Calculated properties

Q: What does optB86b-vdW on r2SCAN geometries give for the Ag_Hf defect in hafnium monocarbide (Fm-3m) (remark: not checked against measurements)?
A: The solution energy of Ag relative to bulk Ag and bulk Hf is 7.47 eV.

Task: estimate the HSE06 on r2SCAN geometries result for a Zn atom (neighbours O at 2.02, 2.05, 2.07, 2.11 and 2.42 Å; H at 1.85 Å; nearest metal Ga at 2.82 Å; 1.85 Å from the defect) at interstitial H (charge -1; as H on metal; nearest metals Zn at 1.9 Å, Ga at 2.0 Å, In at 2.1 Å, In at 3.1 Å and In at 3.1 Å) in amorphous 10:1:1 indium-gallium-zinc oxide (remark: such values missed their lab check; a learned potential made the glass; usually not the lowest form at this charge).
Answer: ⁶⁷Zn quadrupole coupling constant (C_Q) 17.2 MHz and quadrupole asymmetry parameter η 0.68

Q: What does transition-state theory with Eckart tunneling on ωB97M-V//ωB97X-D3(BJ) give for the gas-phase protolysis Pt(acac)2 + (CH3)3CNH2 → Pt((CH3)3CNH)(acac) + Hacac (Hacac: acetylacetone (enol), acac: acetylacetonate) (remark: this method missed its lab check on rates)?
A: The log10(k∞/k_coll) at 100 °C is -19.3, the log10(k∞/k_coll) at 200 °C is -15.4, the log10(k∞/k_coll) at 300 °C is -13.6 and the log10(k∞/k_coll) at 400 °C is -12.5.

Task: estimate the ωB97M-V/SMD//B3LYP-D4 with 12 explicit outer waters result for aqueous [Ca(SO4)(OH)(H2O)5]⁻ (pentagonal bipyramidal, singlet, ligand bound by 1 sulfuryl O; ligand, in any protonation state: sulfate).
Answer: combined IAO charge of all outer-sphere H2O molecules -0.22 e

Task: estimate the HSE06 on r2SCAN geometries result for a Zn atom (bonded to 5 O; 3.94 Å from the defect) at an O vacancy (charge 0; the missing O was bonded to 2 Ga and 1 Zn; nearest metals Ga at 1.5 Å, Ga at 1.6 Å, Zn at 2.3 Å, Zn at 3.3 Å and Ga at 3.6 Å) in amorphous gallium zinc oxide with an atomic Ga:Zn ratio of 1:1 (remark: such values missed their lab check; a learned potential made the glass).
Answer: ⁶⁷Zn quadrupole coupling constant (C_Q) -10.0 MHz

Q: What does r²SCAN give for an O atom (bonded to 2 In and 1 Ga; 3.30 Å from the defect) at an O vacancy holding two H (charge 0; as two H on metals; the missing O was bonded to 3 Ga; nearest metals Ga at 1.9 Å, Ga at 2.0 Å, Ga at 2.1 Å, Ga at 3.7 Å and Ga at 3.9 Å) in amorphous indium gallium oxide with an atomic In:Ga ratio of 1:5 (remark: such values missed their lab check; a learned potential made the glass)?
A: The oxygen-17 quadrupolar coupling C_Q is 5.57 MHz and the quadrupole asymmetry parameter η is 0.39.

Task: estimate the B3LYP-D4/C-PCM result for the aqueous cleavage of the Si-Si bond of SiF3-Si(OH)3 (a cluster model of silicon) by HF2⁻ (3 further explicit waters, etchant at 1 mol/L, associative path) (remark: this method missed its lab check).
Answer: free energy rise between the two structures that determine the ωB97M-V barrier (25 °C) 77.8 kJ mol⁻¹

Q: What does GGA-PBEsol give for the band of the Si-O stretch of O bonded to Ru and Si (mixed with the Si-O stretch of OH bonded to Si; one mode per cell) at the reacting site before the step O-H* + O-Ru(EtCp)* → (O)2Ru* + EtCpH (earlier: Ru(EtCp)(dmpd) binds at O-H and loses dmpd as Hdmpd; dmpd = 2,4-dimethylpentadienyl) on amorphous SiO₂ surface with 4.1 OH groups per nm² (in-plane cell area of 1.5 nm²) (remark: one small patch, and a learned potential made the glass)?
A: The mean length of the bonds involved in the stretch is 1.604 Å.

Q: What does PBEsol on r2SCAN geometries give for vacancy-assisted Pd migration in AlCTa₂ (P6₃/mmc) (Al-site substitutional–vacancy pair, vacancy also on the Al site) (remark: the same calculation in r2SCAN missed its lab check)?
A: The extrinsic diffusion activation energy (fixed vacancy concentration) is 0.86 eV.

Q: What does r²SCAN give for an O atom (bonded to 2 Ga and 2 Zn; 3.49 Å from the defect) at an O vacancy holding one H (charge +1; as H on metal; the missing O was bonded to 2 Ga and 1 Zn; nearest metals Ga at 1.6 Å, Zn at 2.6 Å, Ga at 2.7 Å, Ga at 2.9 Å and Ga at 3.1 Å) in amorphous 1:2:1 indium-gallium-zinc oxide (remark: such values missed their lab check; a learned potential made the glass)?
A: The oxygen-17 quadrupolar coupling C_Q is -3.27 MHz and the quadrupole asymmetry parameter η is 0.28.

Task: estimate the HISS result for interstitial N in α-Al2O3 (R-3c) (net spin 2 μB at charge +1 and 1 μB at charge 0) (remark: the same atoms are lower as another defect; one vibration describes it poorly; such values missed their lab check).
Answer: S (q = +1, from the q = 0 geometry) 24, energy of the effective phonon mode at charge +1, 1D configuration coordinate for the +1/0 transition 63 meV, S (q = 0, from the q = +1 geometry) 30, energy of the effective phonon mode at charge 0, 1D configuration coordinate for the +1/0 transition 74 meV and photoluminescence linewidth at 0 K for recombination of a valence-band hole with the defect in charge state 0 0.65 eV

Task: estimate the rev-vdW-DF2//r2SCAN+rVV10 result for SiF₄ bound to hydroxylated monoclinic HfO₂(001), areal density of bridging OH 7.6/nm² (coverage 0.95 × 10¹⁴ cm⁻², molecular state) (remark: not checked against measurements).
Answer: adsorption energy E_ads (negative = exothermic) -1.15 eV

Q: What does r2SCAN+rVV10 give for the reaction NH3(g) + CH3* → NH2* + CH4(g) (exchange with a surface group; the molecule's H atom bonds to the surface group's C atom, and the rest of the molecule stays on the surface) at a surface Ga atom on otherwise clean (10-10)-oriented In₀.₂₅Ga₀.₇₅N surface (with an H-terminated N neighbour, 1.39 nm² supercell) (remark: not checked against measurements; a higher saddle may lie on the way; one random arrangement of the alloy; the barrier may be largely the molecule's release from another site; the saddle covers only a later part of the step; the saddle covers only part of the step)?
A: The reverse barrier from the adsorbed products is 0.60 eV.

Q: What does r²SCAN give for Hf on Ga's site next to a vacancy of Ga in beta-Ga2O3 (C2/m) (on the Ga site with 4 O neighbours at a mean 1.84 Å and the Ga site with 4 O neighbours at a mean 1.84 Å, net spin 2 μB at charge 0 and 1 μB at charge -1) (remark: it has rearranged away from the named sites; one charge is never the lowest (negative U); from an extrapolated curve; such barriers missed their lab check, and real ones can be far lower)?
A: The electron capture barrier from Marcus theory (initial charge state 0) is 0.33 eV.

Task: estimate the HSE06-D3(BJ) on r2SCAN+rVV10 geometries result for monolayer SnSSe on monolayer PtSe₂, Se-Sn-S from the bottom, in the stacking halfway between AbC AcB and AbC BaC (sites labeled bottom to top, uppercase for anions and lowercase for cations, strained to the same lattice parameter) (remark: not checked against measurements; sensitive to the layer spacing, which this method didn't relax).
Answer: total energy relative to the AbC AcB stacking 26.68 meV per unit cell

Task: estimate the r2SCAN ΔSCF on r2SCAN+rVV10 geometries result for a Cl atom (bonded to Al; accepting an H bond from O) of intact adsorbed AlMe2Cl on AlN(10-10), with one OH on each top Al and one H on each top N (coverage 1.08 per nm²) (remark: its lab check passed, but had no case like this; the surface is metastable, as it has a lower form).
Answer: Cl 2p3/2 binding energy (referenced to the vacuum level of the adsorbate-free surface, calibrated to one measured line) 203.45 eV

Task: estimate the r²SCAN result for a Zn atom (bonded to 4 O; 3.53 Å from the defect) at an O vacancy holding two H (charge 0; as two H on metals; the missing O was bonded to 3 Ga; nearest metals Ga at 1.7 Å, Ga at 1.9 Å, Ga at 2.3 Å, Ga at 3.3 Å and Ga at 3.4 Å) in amorphous gallium zinc oxide with an atomic Ga:Zn ratio of 5:1 (remark: such values missed their lab check; a learned potential made the glass).
Answer: ⁶⁷Zn quadrupole coupling constant (C_Q) 14.1 MHz and quadrupole asymmetry parameter η 0.66

Q: What does r²SCAN give for the Ca_Ga–P_N center in hexagonal gallium(III) nitride (total spin moment of 0 μB in the +1 charge state and 1 μB in the 0 charge state, with a metastable structure in the +1 charge state) (remark: it has rearranged away from the named sites; from an extrapolated curve; such values missed their lab check)?
A: The energy released on relaxing charge state +1 from the equilibrium geometry of charge state 0 to its own is 0.93 eV and the energy released on relaxing charge state 0 from the equilibrium geometry of charge state +1 to its own is 2.82 eV.

Task: estimate the r2SCAN+rVV10 result for the band of the symmetric Ru-C stretch of CH bonded to two C and Ru (one mode per cell) at the reacting site after the step RuCp2 → Ru(C5H5)* + C5H5* on bare Rh(111) (1.0 nm² cell) (remark: not checked against measurements; the product may have lower forms).
Answer: IIR per cell (E ⊥ surface) 0.8 km/mol

Q: What does RPBE//r2SCAN+rVV10 give for the removal of one surface atom as GeCl(g) on 2.4 O per nm² adsorbed on fully Cl-capped Ge(111) (one Cl on every topmost Ge) (surface area of 1.25 nm² per cell) (remark: not checked against measurements; a rebuilt layer, which a real surface needn't reach; an upper bound)?
A: The removal energy of the most easily removed site found, with surface species providing any ligands is 1.37 eV.

Task: estimate the r2SCAN-D4/SMD//B3LYP-D4 result for F⁻-mediated splitting of VO(OH)₂-OVO(OH)₂ (V₂O₅ model cluster) at its V–O bond under aqueous conditions (explicit solvation by 3 further H2O, 1 mol dm⁻³ etchant, mechanism in which the metal first coordinates the new ligand) (remark: this method missed its lab check; the vibrations don't confirm a saddle; includes the metal's uptake of water; the metal may hold too few waters; forms with a further bridge, which can be much lower, were left out).
Answer: Gibbs free energy of TS2 (V–O bond cleavage) relative to the separated reactants at 25 °C 18.5 kJ mol⁻¹

Task: estimate the G0W0 from r2SCAN + r2SCAN+rVV10 relaxation energies result for the Bi_Zn defect in cubic zinc telluride (remark: spin-orbit coupling matters here, and is left out; not converged with the cell's size; not checked against measurements).
Answer: (0/+1) charge transition level above the VBM 1.69 eV and (-1/0) charge transition level above the VBM 1.98 eV

Q: What does HSE give for the N_O–Nb_Zr center in monoclinic zirconium dioxide (P2₁/c) (charge -1, spin 1/2, on the O site with 4 Zr at a mean 2.21 Å, about C1 symmetry, nucleus: O with 3 Zr at 2.16 to 2.26 Å and 1 Nb at 2.20 Å, 2.2 Å from the atom with the most spin)?
A: The oxygen-17 hyperfine interaction tensor eigenvalue closest to zero is 3.04 MHz, the intermediate-magnitude principal value of the ¹⁷O hyperfine tensor is 3.93 MHz, the ¹⁷O HFC principal value Aii (greatest in magnitude) is -7.71 MHz and the core contribution to the ¹⁷O Fermi contact term is 1.71 MHz.

Q: What does RPBE//rev-vdW-DF2 give for the reaction Ru(C2H5)Cp(CO)2* → Ru(C2H5)(CO)2* + (Cp)* on Ru(0001) precovered with 1.9 (Cp) per nm² (in-plane cell area 1.59 nm²) (remark: DFT didn't follow the whole path)?
A: The apparent activation barrier, referenced to the gas-phase reactant is 1.44 eV.